Formula; Space group; Case; Functional; Remark; Mean distance from Ba to its 2 nearest neighbours [Å]; Mean distance from Sr to its 2 nearest neighbours [Å]
ordered Ba0.5Sr0.5Ni3; No. 166; 2:2 superlattice; DFT (PBEsol); doubtful: differences from other cells or methods may come from unequal k-meshes, smearings or other settings; 2.860; 2.795